LDA+U+SOC run on EuMg5 (Cmmm) (remark: not the ground state) finished: net spin moment = 1.2 μB/atom
DFT (LDA) run on PuSe (No. 221) finished: enthalpy of formation = -1.3 eV/atom
DFT-r2SCAN run on Nb₃C₂ (No. 127) finished: N(E) within ~0.2 eV of EF = 0.438 states/eV per atom
HSE06+D3 run on C₁₂H₁₀Cl₂HgN₂O₄ (No. 2), (001)-plane biaxial strain: -1.5% finished: theoretical bandgap = 3.7 eV
DFT-r2SCAN run on K2MgCl2I2 (I4/mmm) finished: theoretical smallest direct gap = 4.352 eV
DFT-r2SCAN run on VReFe₄ (No. 216) finished: cell volume per atom = 12 Å^3/atom
MACE-MPA-0 (machine-learned potential) run on In6N4PAs (P3m1), at 4 GPa finished: cell volume per atom = 19 Å^3/atom
DFT-r2SCAN run on CsRbMnCl₄Br₂ (No. 119), same cell size and shape as CsKMnCl₄Br₂ finished: net spin moment = 0.3 μB/atom
DFT-PBEsol run on Na₂CoSe₂ (No. 72), ++− spin pattern finished: N(E) within ~0.4 eV of EF = 0.664 states/eV per atom, spin polarization near the Fermi level = -15.08 %, maximum local spin moment = 2.032 Bohr magnetons, energy relative to the state initialized with parallel spins = -17.41 meV per Co atom
HSEsol run on CSe2 (Cmce), at 1 GPa (remark: doubtful: it includes the strain energy of another functional's geometry) finished: relative enthalpy ΔH vs. the R-3c polymorph = -11.73 meV/atom
PBEsol+DMFT run on FeAuAs₄ (No. 10) finished: largest long-lived d-shell local moment in the paramagnetic state = 0.361 Bohr magnetons, largest instantaneous d-shell magnetic moment = 1.644 Bohr magnetons, quasiparticle mass enhancement = 1.316
DFT-HSE06 run on ordered Cd₀.₅Hg₀.₂₅Zn₀.₂₅Te (No. 8) finished: lattice constant a = 15.14 angstrom, cell length b = 4.560 angstrom, cell parameter along the c axis = 7.917 angstrom, ρ = 6.175 g/cm3, mean nearest-neighbour distance = 2.753 angstrom, β angle of the conventional unit cell = 99.91 deg
DFT-PBEsol run on ScTiPbN (No. 187) finished: enthalpy of formation = -1.2 eV/atom
DFT-PBEsol run on B₆NP₅ (No. 25), (001)-plane biaxial strain: -3% finished: absorption edge at α = 10 μm⁻¹ = 3.398 eV, R at 589 nm = 28.94 %, RI at 589 nm = 3.328, extinction coefficient at 589 nm = 0.046, RI at 193 nm = 3.474, extinction coefficient at 193 nm = 3.477
DFT-HSE06 run on U2O2Te (I4/mmm) (remark: doubtful) finished: N(E) within ~0.2 eV of EF = 0.191 states/eV per atom, spin polarization near the Fermi level = 99.99 %
DFT-HSE06 run on KUCuS₃ (No. 63) finished: maximum local spin moment = 1.869 Bohr magnetons
DFT-PBEsol run on FeB₂ (No. 191) finished: net spin moment = 0.2 μB/atom
DFT-HSE06 run on CaSnTeO₆ (No. 149), uniaxial [1-100] strain of +2% finished: average lateral strain = -0.655 %
DFT-r2SCAN run on La₅Nb₂O₁₂ (No. 12), uniaxial [100] strain of +2.25% finished: maximum distance from La to its first-shell neighbors = 2.558 angstrom, average lateral strain = -0.721 %
PET-OMAD-S+D3(BJ) (machine-learned potential) run on InAl4Sb4As (I-4) finished: enthalpy of formation = -0.1 eV/atom
PET-OMat-S+D3(BJ) (machine-learned potential) run on C8H18N2O4 (C2/m), at 6 GPa (remark: without LO-TO splitting) finished: maximum zone-center phonon frequency (no LO-TO splitting) = 3118 cm-1
DFT (LDA) run on BaCuO2 (P4/nmm) (remark: doubtful: it includes the strain energy of another functional's geometry) finished: enthalpy of formation = -1.8 eV/atom
DFT-r2SCAN run on Al5Ga3As6Sb2 (Cm) finished: cell volume per atom = 24 Å^3/atom
r²SCAN+rVV10 run on AlBN₂ (No. 25) finished: direction-averaged hole mass mh (harmonic mean) = 1.653 m0
N12 run on Li₂ReS₃ (No. 167) finished: theoretical bandgap = 0.0 eV
PET-OMat-S (machine-learned potential) run on Ti3Au5 (P4/mmm) finished: cell volume per atom = 17 Å^3/atom
DFT-r2SCAN run on Pd₃Ge (No. 194) finished: enthalpy of formation = -0.3 eV/atom
DFT-PBEsol run on Sc₆UO₁₂ (No. 148) finished: cell volume per atom = 12 Å^3/atom
DFT-r2SCAN run on Pd₂NiSi₄ (No. 12), uniaxial [100] strain of -0.8% finished: maximum distance from Si to its first-shell neighbors = 2.510 angstrom, average lateral strain = 0.295 %
DFT (LDA) run on MoBr₃ (No. 221) (remark: not the ground state; doubtful) finished: net spin moment = 0.0 μB/atom
DFT-PBEsol run on Mn₂FePd₆ (No. 69), +1.5% shear, axes [100] and [010] (remark: not the ground state) finished: mean nearest-neighbour distance = 2.608 angstrom, shortest Mn–neighbor distance in the first coordination shell = 2.609 angstrom, maximum distance from Mn to its first-shell neighbors = 2.805 angstrom
HSE06+D3(BJ) run on ordered W₀.₅Mo₀.₅AsBr (No. 156), (0001)-plane biaxial strain: -2% finished: theoretical bandgap = 1.1 eV